DFT results

## a-TiO₂–PbO–SiO₂ (69 mol% TiO₂, 18 mol% PbO, 13 mol% SiO₂)
DFT-r2SCAN results
remark: a learned potential made the glass
static dielectric constant: 24.336

## amorphous Si85B8Zr7 oxynitride with 37% N
DFT-r2SCAN results
remark: a learned potential made the glass
static dielectric constant: 5.998

## a-Se₆₅Te₂₇Ge₈
DFT-r2SCAN results
remark: a learned potential made the glass
static dielectric constant: 15.381

## amorphous In₂O₃-doped Ga₂O₃ (5 mol% In₂O₃)
DFT-r2SCAN results
remark: a learned potential made the glass
static dielectric constant: 11.208

## amorphous In54Sn31Si15 oxide
DFT-r2SCAN results
remark: a learned potential made the glass
static dielectric constant: 13.528

## a-Te₃₃Se₂₅Ge₂₂Sb₂₀
DFT-r2SCAN results
remark: a learned potential made the glass
static dielectric constant: 30.837

## a-SiO₂–ZrO₂–Al₂O₃ (72.4 mol% SiO₂, 19.5 mol% ZrO₂, 8.1 mol% Al₂O₃)
DFT-r2SCAN results
remark: a learned potential made the glass
static dielectric constant: 5.837

## a-ZnO–SnO₂–MgO (57 mol% ZnO, 29 mol% SnO₂, 14 mol% MgO)
DFT-r2SCAN results
remark: a learned potential made the glass
static dielectric constant: 14.213